Simulation summary

| compound | case | method | remark | result |
|---|---|---|---|---|
| bare (100) face of TiN | reaction [C2H5O]* + Ru(tmm)(CO)3 → [C2H5O]Ru(tmm)(CO)2* + CO (Ru(tmm)(CO)3 = tricarbonyl(trimethylenemethane)ruthenium) at a full inhibitor layer of ethanol (bound by EtOH → C2H5O* + ½ H2; 6.7 per nm²), less one molecule per cell,, cell footprint 1.78 nm², gas pressure set to 10 Pa | transition-state theory on optB88-vdW//r2SCAN+rVV10 | not checked against measurements; from a constrained structure, not a true saddle; with estimated vibrations | log10 of the rate constant of the reaction from the adsorbed state in s⁻¹ (250 °C) -25.5 |
| a-Al<sub>2</sub>O<sub>3</sub> (7.2 OH/nm²) | reaction O-H* + Mo(PhEt)2 → O-Mo(PhEt)(PhEt·H)* (Mo(PhEt)2 = bis(ethylbenzene)molybdenum) at a full inhibitor layer of acetic acid (bound by AcOH + OH* → C2H3O2* + H2O; 5.4 per nm²), less one molecule per cell,, cell footprint 1.11 nm², gas pressure set to 10 Pa | transition-state theory on HSE06-D3(BJ)//r2SCAN+rVV10 | not checked against measurements; a surface atom is drawn up, over an unknown barrier; an unconfirmed saddle; one patch of a glass that a learned potential made; the reference layer relaxed to a lower form; the slab has a lower form; with estimated vibrations | log10 of the rate constant of the reaction from the adsorbed state in s⁻¹ (250 °C) -16.2 |
| amorphous HfO2 with 6.7 OH per nm² | reaction O-H* + Hf(MeCp)2Me(OMe) → O-Hf(MeCp)2(OMe)* + CH4 (Hf(MeCp)2Me(OMe) = methoxo(methyl)bis(methylcyclopentadienyl)hafnium) at a full inhibitor layer of bis(dimethylamino)dimethylsilane (bound by SiMe2(NMe2)2 + H* → SiC4H12N* + C2H7N; 1.7 per nm²), less one molecule per cell,, 1.19 nm² cell, gas at 10 Pa | transition-state theory on rev-vdW-DF2//r2SCAN+rVV10 | not checked against measurements; a spectator ligand has slipped on or left its metal; one patch of a glass that a learned potential made; with estimated vibrations | log10 of the rate constant of the reaction from the adsorbed state in s⁻¹ (250 °C) -6.0 |
| amorphous Si<sub>3</sub>N<sub>4</sub>, surface groups: 4.3 NH<sub>2</sub>/nm² + 4.3 NH/nm² | reaction [C2F3O2]* + MoO2Cl2 → Cl* + [C2F3O2]MoO2Cl at a full inhibitor layer of CF3COOH (bound by CF3COOH + NH2* → C2O2F3* + NH3; 3.4 per nm²), less one molecule per cell,, cell footprint 1.16 nm², gas pressure set to 10 Pa | transition-state theory on ωB97M-V//r2SCAN+rVV10 | not checked against measurements; its edge-sharing tetrahedra may be unusually reactive; one patch of a glass that a learned potential made; the slab has a lower form; with estimated vibrations | log10 of the rate constant of the reaction from the adsorbed state in s⁻¹ (400 °C) -1.5 |